Calculated properties

clean NiAl(110), surface Ni atom (bonded to 6 Al and 4 Ni, and to Ti of the adsorbate; 0.3 Å below the adsorbate-free surface's top heavy atom) beside intact adsorbed Ti(OMe)4, areal coverage of 1.08 per square nanometer; r2SCAN on r2SCAN+rVV10 geometries; Bader charge of Ni (ground state): -2.13 e; Bader charge of Ni (with the core hole, counting its charge): -1.49 e
clean (010) face of orthorhombic NiSi (Pnma, shortest axis b), surface Ni atom (bonded to 4 Si, and to As of the adsorbate; 0.2 Å above the adsorbate-free surface's top heavy atom) beside intact adsorbed AsH3, areal coverage of 0.89 per square nanometer; r2SCAN on r2SCAN+rVV10 geometries (remark: the thin slab distorts; the surface is metastable, as it has a lower form; at best metastable, as a reacted form is lower); Bader charge of Ni (ground state): -0.45 e; Bader charge of Ni (with the core hole, counting its charge): -0.07 e